Simulation summary

Q: What does r2SCAN meta-GGA give for an O atom (bonded to 2 Ga and 2 Zn; 3.08 Å from the defect) at an O vacancy holding two H (charge +2; as one H on metal and a hydroxyl; the missing O was bonded to 3 Zn; nearest metals Zn at 1.8 Å, Zn at 2.2 Å, Zn at 2.5 Å, Zn at 3.2 Å and In at 3.7 Å) in a-InGaZnO4 obtained at a quenching rate of 270 K ps⁻¹ (remark: not checked against measurements; a learned potential made the glass; without the cell's charged background, about 0.2 eV higher per unit of positive charge; with the core hole its sign may differ)?
A: The initial-state O 1s binding-energy shift (relative to its element's mean in the defect-free film) is 0.49 eV and the initial-state O 1s binding-energy shift (relative to the same atom without the defect) is 0.15 eV.